a freestanding HfO<sub>2</sub> membrane with (101) faces and 5 cation layers, derived from the tetragonal P42/nmc polymorph (indexed on a 3.6 × 3.6 × 5.2 Å cell, with 3 HCl taken up on each face per 45 Å² cell) was studied in r2SCAN+rVV10 (remark: not checked against measurements; it may have no barrier to the lower form; only metastable), where its surface energy (mean of both faces, relative to the crystal and free HCl at 0 K) equals 0.05 J/m2, its energy relative to the bulk monoclinic (P21/c) phase and free HCl at 0 K equals 141.1 meV per cation, its energy change from the bare film (per HCl taken up, negative if favorable) equals -1.403 eV and its energy above the lowest structure found for this film equals 64 meV per cation. a free-standing (101) film of 5 cation layers cut from tetragonal (P42/nmc) ZrO2 (indexed on a 3.6 × 3.6 × 5.2 Å cell, with 2 H2O taken up on each face per 45 Å² cell) was studied in r2SCAN+rVV10 (remark: this method missed its lab check), where its surface energy (mean of both faces, relative to the crystal and free H2O at 0 K) equals 0.43 J/m2 and its energy change from the bare film (per H2O taken up, negative if favorable) equals -1.465 eV. Within LDA on r2SCAN+rVV10 geometries, a freestanding (011)-oriented Hf<sub>0.5</sub>Zr<sub>0.5</sub>O<sub>2</sub> thin film 12 cation layers thick, cut from the ferroelectric orthorhombic Pca2_1 phase (polar axis c, Hf and Zr in alternate planes, with 1 × (F⁻ added on the positive face and O replaced by F on the negative face) per 37 Å² cell) (remark: not checked against measurements) is found to have a surface energy (mean of both faces, relative to the crystal and free HF and H2O at 0 K) of 1.08 J/m2, an energy relative to the bulk monoclinic (P21/c) phase and free HF and H2O at 0 K of 253.9 meV per cation, an energy of the crystal that it was cut from relative to the bulk monoclinic (P21/c) phase of 43.3 meV per cation and a vacuum level at the polarization's positive face minus that at its negative face of 2.00 eV.